- Si vacancy near the interface of a HfO$_2$/SiO$_2$ stack on Si(001), interface 1: upper (001) face of Si next to SiO$_2$, distance into Si: 1.7 Å, site coordination: 4 Si: hybrid DFT (HSE06) (remark: one site in one model; includes a wider rearrangement of the stack; this method missed its lab check) vertical level above valence band of Si (charge 0 to -1) 0.84 eV, relaxation energy after the vertical transition (charge 0 to -1) 0.20 eV, vertical level above valence band of Si (charge -1 to 0) 0.47 eV, relaxation energy after the vertical transition (charge -1 to 0) 0.18 eV, mass-weighted displacement ΔQ between the charge states (0/-1) 2.3 amu^½ Å